Calculated properties

Formula & Symmetry & Case & Method & Remark & Result & measured \\
\hline
tetragonal NbHfO4 & P-4m2, No. 115 & - & DFT (PBE) & - & unit cell dimension a 3.578 Å; c lattice constant 5.147 Å; mass per unit volume 8.451 g/cm3; mean distance to the closest neighbouring atom 2.051 Å; shortest O–neighbor distance in the first coordination shell 2.042 Å; longest O bond length in the first coordination shell 2.061 Å & - \\
hcp Fe & P63/mmc & - & DFT (PBEsol) & without LO-TO splitting & highest optical phonon frequency at Γ 341 1/cm & - \\
α-quartz SiO$_2$ & - & +1.2% isotropic strain within the (0001) plane & DFT (PBEsol) & - & m$_e$* 0.50 m_0 & SiO2 (amorphous): electron mass = 0.5 m_e (film, tunnelling effective mass, thermally grown thin oxide, Fowler-Nordheim tunnelling) \\
TiAl3-type TaGa$_3$ & - & - & DFT (PBEsol) & - & N(E) within ~0.2 eV of E$_F$ 0.193 states/eV per atom & - \\